Computed values

CaLa2PdPt2Sn3 [Amm2]; DFT (PBEsol); Debye temperature derived from elastic moduli: 254.4 K
PtPd8As2 [C2/m]; DFT (PBEsol); Debye temperature derived from elastic moduli: 236.0 K
Sc2SiTe [R-3m]; DFT (PBEsol); Debye temperature derived from elastic moduli: 349.0 K
yttrium scandium aluminum nitride YScAlN3 [Cm]; HSE06 hybrid DFT; Debye temperature derived from elastic moduli: 700.2 K